Simulation summary

anatase hafnium dioxide ((001) biaxial strain, ε = -0.5%) was studied in vdW-DF, where its total energy per atom referenced to zero strain equals 0.257 meV atom⁻¹ and its average in-plane normal stress (+ tensile, − compressive) equals -1.253 GPa.
LiAgTa<sub>2</sub>O<sub>6</sub> (R32) ((0001) biaxial strain, ε = -1.5%) was studied in PET-OMat-S (machine-learned potential), where its total energy per atom referenced to zero strain equals 4.003 meV atom⁻¹ and its average in-plane normal stress (+ tensile, − compressive) equals -3.703 GPa.
Within PET-OMat-S (machine-learned potential), ordered Sn<sub>0.2</sub>Si<sub>0.8</sub> (R-3m) (+2.4% (10-10) biaxial strain, out-of-plane dimension fixed) is found to have a total energy per atom referenced to zero strain of 13.93 meV atom⁻¹ and an average in-plane normal stress (+ tensile, − compressive) of 3.791 GPa.
Within r2SCAN, orthorhombic AuTe2I (Pmma) (+1.5% uniaxial strain along [001], other dimensions held) is found to have a total energy per atom referenced to zero strain of 1.159 meV atom⁻¹ and a tension-positive uniaxial stress of 0.790 GPa.
Within r2SCAN, triclinic Al2GaInN12Sc8 (P-1) (-1.5% biaxial strain in the (001) plane) is found to have a total energy per atom referenced to zero strain of 8.229 meV atom⁻¹ and an average in-plane normal stress (+ tensile, − compressive) of -8.339 GPa.
Within PBEsol, Li<sub>7</sub>Mg (P-6m2) (+2.4% (0001) biaxial strain, out-of-plane dimension fixed) (remark: doubtful: the k-mesh, or the interpolation on it, may be too coarse) is found to have a total energy per atom referenced to zero strain of 3.077 meV atom⁻¹ and an average in-plane normal stress (+ tensile, − compressive) of 0.880 GPa.
Within PBEsol, Sr<sub>2</sub>ZrTiO<sub>6</sub> (Fm-3m) ((111) biaxial strain, ε = +1%) is found to have a total energy per atom referenced to zero strain of 2.336 meV atom⁻¹ and an average in-plane normal stress (+ tensile, − compressive) of 3.083 GPa.
FeO (Fm-3m) (-0.5% biaxial strain in the (001) plane) was studied in SevenNet-0 (machine-learned potential), where its total energy per atom referenced to zero strain equals -0.150 meV atom⁻¹ and its average in-plane normal stress (+ tensile, − compressive) equals 0.478 GPa.